clean Ru(0001), reaction [C5H14NSi]* + Ta(NtBu)(NMe2)3 → NMe2* + [C5H14NSi]Ta(NtBu)(NMe2)2* (Ta(NtBu)(NMe2)3 = (tert-butylimido)tris(dimethylamido)tantalum) at a full inhibitor layer of (dimethylamino)trimethylsilane (bound by SiMe3(NMe2) → SiC5H14N* + ½ H2; 1.9 per nm²), 1.57 nm² cell | r2SCAN+rVV10 (remark: not checked against measurements; from a constrained structure, not a true saddle) | transition-state energy referenced to the reactants at infinite separation 2.39 eV | transition-state energy relative to the adsorbed state 2.72 eV
Gd,Si-codoped polar orthorhombic (Pca2_1) HfO₂ with Gd on 12.5% and Si on 6.25% of the cation sites and compensating vacancies on 3.12% of the O sites, stress-free, one quasi-random Hf26Gd4Si2O62 cell | PBEsol (remark: not checked against measurements; the polar phase is strongly distorted) | lattice parameter a 5.276 Å | lattice constant b 5.068 Å | unit-cell edge c 5.106 Å
the aqueous cleavage of the Si-Ge bond of SiH(GeH3)(OH)-GeH3 (a cluster model of SiGe) by OH⁻, 3 further explicit waters, etchant at 1 mol/L, associative path | DLPNO-CCSD(T)/CBS//B3LYP-D4 plus ωB97M-V/SMD solvation (remark: this method missed its lab check; ωB97M-V's barriers for Ge and SiGe are far above those from measured etch rates) | overall free-energy barrier ΔG‡ (25 °C, largest climb from the reactants or any earlier minimum) 62.5 kJ mol⁻¹ | log10 of the reaction rate per bond in 1/s from the Eyring equation at 25 °C with 1 M etchant 1.8
Si dangling bond (backed by two O and one Si) with added H near the interface of SiO2 on Si(110), 1.4 Å into the amorphous SiO2 from interface 1 | HSE06 (remark: one site in one model; a lower structure may be missing; this method missed its lab check) | binding energy referenced to interstitial hydrogen 7.7 Å inside the silicon (positive when bound, Fermi level at the silicon valence band edge) 1.80 eV | binding energy E_B (reference: H interstitial 7.7 Å into the Si, E_F = (E_C + E_V)/2 in Si, positive means bound) 2.93 eV | energy gained on trapping H from an interstitial site 7.7 Å deep in the Si with E_F at the bottom of the Si conduction band 2.87 eV